amorphous In-Ga-Zn oxide (In:Ga:Zn = 3:2:1), In atom (bonded to 6 O; 3.40 Å from the defect) at an O vacancy holding one H (charge -1; as H on metal; the missing O was bonded to 2 In and 2 Ga; nearest metals Ga at 1.6 Å, Ga at 1.7 Å, In at 2.5 Å, In at 2.9 Å and In at 3.5 Å) / r2SCAN (remark: such values missed their lab check, which had only other elements; a learned potential made the glass; metals trap two of the electrons, and in HSE06 such forms are almost never as stable as charge +1; includes a lasting rearrangement of the glass) / ¹¹⁵In quadrupolar coupling constant C_Q -142 MHz / asymmetry ηQ of the quadrupole coupling tensor 0.54
the reaction MoO2Cl2* → MoOCl2* + O* on Si-terminated Mo3Si(110) precovered with 14.8 H per nm², 1.35 nm² cell / harmonic transition-state theory on r2SCAN+rVV10//rev-vdW-DF2 (remark: the same calculation in rev-vdW-DF2 missed its lab check on clean surfaces' barriers; the layer rearranges into a higher form than its reference, and a lower one may exist; a lower path, on which other bonds change too, may exist; may be too fast, as any rise to the separated fragments isn't counted) / log10 of the probability of reaction per impinging gas molecule at 300 °C, provided the layer does not block it 0.0
CH3CHNH_ads on platinum (111) / detailed balance with unit sticking on rev-vdW-DF2 (remark: this method missed its lab check on binding energies) / log10 of the thermal desorption rate constant k_des in s⁻¹ at 200 °C 3.2 / log10 of the thermal desorption rate constant k_des in s⁻¹ at 300 °C 5.8 / log10 of the thermal desorption rate constant k_des in s⁻¹ at 400 °C 7.6
HCOO* on Ir(100), supercell area of 1.19 nm² / optB88-vdW//rev-vdW-DF2 / adsorbate formation energy, averaged over all adsorbates at 0.8/nm², with respect to H2O(g), CH4(g) and H2(g) 0.84 eV / adsorbate formation energy, averaged over all adsorbates at 2.5/nm², with respect to H2O(g), CH4(g) and H2(g) 0.81 eV / adsorbate formation energy, averaged over all adsorbates at 3.4/nm², with respect to H2O(g), CH4(g) and H2(g) 0.79 eV / adsorbate formation energy, averaged over all adsorbates at 5.0/nm², with respect to H2O(g), CH4(g) and H2(g) 0.79 eV / adsorbate formation energy, averaged over all adsorbates at 6.7/nm², with respect to H2O(g), CH4(g) and H2(g) 0.78 eV / adsorbate formation energy, averaged over all adsorbates at 7.6/nm², with respect to H2O(g), CH4(g) and H2(g) 1.00 eV
16-formula-unit cell of α-PbO2-phase TiO2 containing 1 Ga and 1 Sb in place of Ti atoms, lowest in energy of the arrangements tried, cell shape and volume relaxed / r2SCAN+rVV10 (remark: this method missed its lab check; these methods wrongly put other TiO2 phases below rutile; the α-PbO2-type cell's phonons weren't tested) / relative phase energy E − E(rutile) -13.5 meV per formula unit
α-GaN, complex formed by a F interstitial and a B dopant on a Ga site, charge 0, spin 1/2, about Cs symmetry, nucleus: F with 1 B at 1.38 Å, part of the defect, 2.0 Å from the atom with the most spin / PBEsol on HSE06 geometries (remark: in a test radical the isotropic part was over 25% off the all-electron value) / isotropic part of the fluorine-19 hyperfine coupling 934 MHz / ¹⁹F dipolar hyperfine coupling T (A∥ = A_iso + 2T) 115 MHz
amorphous In-Ga oxide (In:Ga = 1:5), O atom (bonded to 1 In and 2 Ga; 3.93 Å from the defect) at interstitial H (charge -1; as a hydroxyl; nearest metals Ga at 2.4 Å, Ga at 2.5 Å, In at 2.6 Å, Ga at 3.0 Å and Ga at 3.1 Å) / r2SCAN (remark: not checked against measurements; a learned potential made the glass; metals trap two of the electrons, and in HSE06 such forms are almost never as stable as charge +1; without the cell's charged background, about 0.2 eV higher per unit of positive charge; with the core hole its sign may differ) / ΔEB(O 1s, initial state) with respect to the pristine-film O average -0.04 eV / initial-state contribution to the O 1s binding energy shift, referenced to the same atom with no defect present 0.00 eV
the reaction Rh(CH2CHCHCH2)(Cp)* → Rh(CH2CHCHCH)(Cp)* + H* on Rh(111) precovered with 12.7 H per nm², 1.57 nm² cell / r2SCAN+rVV10//rev-vdW-DF2 (remark: the same calculation in rev-vdW-DF2 missed its lab check on clean surfaces' barriers; the slab's lower magnetic state isn't used) / ETS − E(gas-phase reactant) -1.21 eV
surface reaction Hf(NH)I4(ads) + H(ads) → Hf(NH)I3(ads) + HI(ads) on Hf/N-terminated HfN(100) / harmonic transition-state theory on RPBE//rev-vdW-DF2 (remark: a much lower path may exist; the path's real top is probably higher; only an estimate, as no saddle converged; a reactant or product has no intact minimum) / log10(kf/s⁻¹) at 200 °C, per site at unit coverages -10.2 / log10(kf/s⁻¹) at 300 °C, per site at unit coverages -6.1 / log10(kf/s⁻¹) at 400 °C, per site at unit coverages -3.2
α-cristobalite SiO2(101) surface with 4.9 single silanol groups per nm², band of the wag of NH2 bonded to N and Ru (mixed with the N-N stretch of NH2 bonded to N and Ru; skeletal bend at Ru bonded to two N and two O; one mode per cell) at the reacting site after the step O-Ru(EtCp)* + N2H4 → O-Ru(NHNH2)* + EtCpH (earlier: Ru(EtCp)(dmpd) binds at O-H and loses dmpd as Hdmpd; dmpd = 2,4-dimethylpentadienyl), 1.6 nm² surface cell / r2SCAN+rVV10 (remark: such values missed their lab check in r2SCAN+rVV10; the product may have lower forms) / harmonic vibrational wavenumber ν̃ 1067 cm⁻¹
Pt2Si (I4/mmm), isolated 0.66 nm thick (101) slab, slab of 6 atomic layers cleaved to leave Pt 0.82 Å above the underlying Si plane on each face / RPBE on rescaled r2SCAN geometries / DOS at EF 0.223 states/(eV atom)
MgSiO3 glass, one H2O molecule / r2SCAN on r2SCAN+rVV10 geometries (remark: not checked against measurements; a learned potential made the glass; for the intact gas, which may also react with the glass; in some cells a lower path may be missing, or one of the path's saddles is unconfirmed, so the barrier may be too low, or the gas reacts beyond the saddle, or the top is approximate, as no saddle converged) / median permeation barrier over 5 cells (highest point on the lowest-barrier path through the glass, relative to the free gas) 1.44 eV / median Ea for diffusion (highest transition state on the easiest route through the glass vs. the most stable site, n = 5 cells) 2.58 eV
product-complex minimum on the gas-phase potential energy surface for the protolysis InF2I + HI → InFI2 + HF, singlet state / r2SCAN-D4//ωB97X-D3(BJ) (remark: not checked against measurements) / H(298 K) − ΣH(free reactants, 298 K) -141.5 kJ/mol
the transition state for diffusion of C into the Al-terminated θ-CuAl2(001) surface, 1.4 C atoms/nm², between its most stable site up to 2.15 Å deep and that 2.15 to 5 Å deep / rev-vdW-DF2 / perpendicular height of carbon measured from the outermost atoms of the clean surface -2.66 Å / r(C–nearest Al) 1.99 Å / r(C–nearest Cu) 2.21 Å / C Bader charge -2.55 e
amorphous Al2O3 bearing 7.2 OH groups per square nanometer, C atom (in C12H31MoN4; bonded to 3 H and N; C-N 1.47 Å) of reacted Mo(NtBu)2(NMe2)2 (turned into C12H31MoN4 (with H from the slab, on O)), adsorbed at an areal density of 0.45/nm² / r2SCAN on r2SCAN+rVV10 geometries (remark: one small patch, and a learned potential made the glass; the surface is metastable, as it has a lower form; other products may be lower) / Bader atomic charge q(C) in the electronic ground state 0.30 e / C Bader charge (core-hole state, incl. hole charge) -0.80 e / adsorbate Bader electron gain in the core-hole state (overstates charge transfer) 0.07
V_As + S near the Al2O3/In0.5Ga0.5As(001) interface with cation termination, 2.0 Å beneath interface 1 in In0.5Ga0.5As, upper cation-terminated (001) In0.5Ga0.5As–Al2O3 interface / HSE06 (remark: one site in one model) / net spin moment, q = 0 1 μ_B / nearest-neighbor distance of the S atom, to Ga, charge state 0 2.324 Å / intrinsic atomic orbital (IAO) partial charge of S in charge state 0 -0.31 e / highest Hirshfeld atomic spin density, on In, q = 0 0.35 μ_B
rhombohedral TiBaO3, Co interstitial / r2SCAN (remark: this charge state isn't settled) / d_min(Co–O), q = +4 1.78 Å / d_min(Co–O), q = +3 1.82 Å / d_min(Co–O), q = +2 1.86 Å / d_min(Co–O), q = +1 1.91 Å / d_min(Co–O), q = 0 1.93 Å / d_min(Co–O), q = -1 1.86 Å
rhombohedral Bi2Te3 (R-3m), In on Bi's site / DD-RSH-CAM (remark: spin-orbit coupling matters here, and is left out; a charge may not be stable; this method missed its lab check) / charge-state transition level (-1/0) referenced to the VBM 0.69 eV / charge-state transition level (-1/0) under the CBM 0.00 eV
SnAu (P63/mmc), NiAs-type crystal, [2-1-10] shear loading on (0001), cell otherwise free to relax / r2SCAN (remark: past the first instability in r2SCAN) / minimum Au–Sn distance at maximum stress among atoms that are neighbors in the unstrained crystal 2.73 Å / length of the longest original Au–Sn bond at the stress maximum 3.19 Å / shortest Au–Au bond length at peak stress among bonds present in the unstrained crystal 2.97 Å / length of the longest original Au–Au bond at the stress maximum 2.97 Å
SiO2 on Si(001) (model 3), Si atom (bonded to 4 Si at 2.43 to 2.51 Å; 1.8 Å from the defect's centre; 3.4 Å into the Si from the interface) at a Si vacancy with added H (charge 0; spin moment 1 μB; 3.0 Å into the Si from the interface) in a stack / PBEsol ΔSCF on HSE06 geometries (remark: atoms' shifts narrowly missed their lab check; one small model of the interface; the mean of any spin-split line; atoms move off their sites; the frozen core made Si's shifts 12% too large in test molecules) / change in the same atom's Si 2p binding energy on introducing the defect 0.30 eV
orthorhombic (Pca2_1) Hf0.5Zr0.5O2(001) ferroelectric capacitor with N-terminated WN(0001) electrodes at zero bias, tFE = 8 cation layers, ordered alloy, WN (NiAs type) strained to match the FE, single domain, abrupt electrode/FE interfaces, P = 0 for cubic fluorite / RPBE on r2SCAN+rVV10 geometries (remark: the same calculation in r2SCAN+rVV10 missed its lab check; the electrode is strained by up to 7.2%; the relaxation didn't fully converge; an electrode reconstructed; includes any change in the interface's bonding) / switching-induced shift of the electron injection barrier (P away from minus toward the electrode) -1.84 eV
a Ga vacancy near the interface of pseudomorphic Al0.5Ga0.5N on GaN(0001), 6.2 Å into the GaN from interface 1, the Ga face, (0001), of GaN against Al0.5Ga0.5N, at a site bonded to 4 N / r2SCAN (remark: one site in one model; a metastable level in HSE06; the defect moves or rebonds away from this site; the same calculation in HSE06 missed its lab check) / energy of the +3/+2 transition level relative to the valence-band edge of GaN 0.35 eV
thermal ALD of TiSi2 on Si/Ti-terminated C54-TiSi2(131) (axes a < b < c) from Ti(C6H6)2, then SiHCl3, then H2, doses: 10 Pa for 2 s then 100 Pa for 10 s then 100 Pa for 10 s, with 5 s purges / a mean-field microkinetic model on RPBE//rev-vdW-DF2 (worse than guessing on published processes) (remark: this model missed its lab check; the model has no sink for the precursor's carbon, so any that stays limits growth; some by-products' volatility is assumed; no growth of TiSi2; that may be false, as this functional puts deposition too far uphill) / net Si gain per ALD cycle at a substrate temperature of 400 °C -0.023 atoms/nm² / net Ti gain per ALD cycle at a substrate temperature of 400 °C -0.012 atoms/nm²
loss of one H atom from adsorbed CH3CH(CH3)OH to the Ru(0001) surface, leaving CH3CH(CH2)OH* and H*, at a chlorine precoverage of 5.9 atoms per nm², supercell area of 1.02 nm² / harmonic transition-state theory on optB88-vdW//rev-vdW-DF2 (remark: the same calculation in rev-vdW-DF2 missed its lab check on clean surfaces' barriers; any barrier to entering the layer is left out; may be too fast, as any rise to the separated fragments isn't counted) / log10 of the probability of reaction per impinging gas molecule at 300 °C, provided the layer does not block it -1.8